aqueous cleavage of the Si-O bond of Si(CH3)3-OSiH3 (a cluster model of a low-k organosilicate) by water (helped by H2PO4⁻), extra explicit H2O: 3, etchant: 1 mol/L, pathway: direct, no adduct; B3LYP-D4/C-PCM (remark: this method missed its lab check); Gibbs free energy rise ΔG (25 °C, between the two barrier-defining points of ωB97M-V): 130.5 kJ/mol
CHCHCH adsorbed on the Hf/N-terminated HfN(100) surface; rev-vdW-DF2 (remark: the program warned about an electronic state); nearest-neighbour C_ads–Hf_surf distance: 2.26 Å; maximum C–H bond distance in the adsorbate: 1.11 Å; C-C bond length of the adsorbed species: 1.42 Å